With PBE, we obtain for Hf$_{3}$N$_{2}$ (hafnium nitride) (R3m, #160) (under biaxial strain of +0.75% in the (0001) plane) a cell volume per atom of 14.1 Å³ per atom. With PBEsol, we obtain for PbSi$_{3}$ (lead silicide) (P$\bar{4}$m2, #115) a crystallographic density D$_{x}$ of 5.013 g/cm³, a nearest-neighbor distance averaged over all atoms of 2.452 angstrom, a lattice parameter a of 4.061 angstrom, a unit-cell edge length c of 5.855 angstrom and an average distance from the Pb site to its 4 nearest neighbors of 2.619 angstrom. Calculations on intermetallic Mo$_{3}$Ga (Pm$\bar{3}$n, #223) (lattice parameters set to Mn$_{3}$Ga values) with PBEsol yield a nearest-neighbor distance averaged over all atoms of 2.296 angstrom and an average distance from the Mo site to its 14 nearest neighbors of 2.591 angstrom. Experimentally, ZnS (P63mc) has a band gap of 3.91 eV (2H, 2 K, gap at Gamma). Calculations on wurtzite zinc sulfide with GLLB-SC yield a calculated E$_{g}$^dir of 3.532 eV. Calculations on intermetallic PdAl (R$\bar{3}$m, #166) with r²SCAN yield a compression modulus of 157 GPa. With MACE-MPA-0 (machine-learned potential), we obtain for a free-standing 2D crystal of ordered Bi$_{2}$Se$_{1.5}$S$_{1.5}$ a formation energy of -0.26 eV/atom. With EAM (force field), we obtain for Fe2CoPd (P4/mmm) (-0.8% uniaxial strain along [100]) a cell volume per atom of 12.4 Å³ per atom. Calculations on Ga5BP6 (Cm) with r²SCAN yield an orientationally averaged effective hole mass (harmonic average) of 0.256 m_e. Calculations on trigonal selenium (P3$_{2}$21, #154) with r2SCAN+D3(BJ) (remark: doubtful: it relaxed to a cell whose proportions differ from the given one's by over 8%) yield an effective mass of electrons of 0.22 m_e. With r²SCAN, we obtain for TiGe (titanium germanide) (F$\bar{4}$3m, #216) (remark: doubtful: the cell is unstable against strain in DFT) a C11 of 62.94 GPa, a C12 of 68.31 GPa and a C44 of -3.33 GPa. Calculations on Li2InPb (P63/mmc) with PBEsol yield a formation energy of -0.13 eV/atom. Calculations on CuCaOSe (Pmmm, #47) with MACE-MPA-0 (machine-learned potential) yield a minimum optical phonon frequency ω$_{min}$ at the Γ point (imaginary modes negative) of -167.1 cm-1.